Computed values

* clean InAs(111)B-2×2, neutral Al atom on In's site, 1.92 nm² cell: r²SCAN+rVV10 (remark: this method missed its lab check) ΔE_seg(L6→L2), negative for favourable segregation -0.07 eV, fourth-layer segregation energy, referenced to the sixth layer, negative if favourable 0.09 eV
* chlorine-covered germanium (110) surface, neutral Se atom on Ge's site, A = 1.36 nm² per surface cell: r²SCAN+rVV10 (remark: this method missed its lab check; includes the strain of a crowded layer; the dopant has lost some of that site's bonds) ΔE_seg(L6→L2), negative for favourable segregation -0.97 eV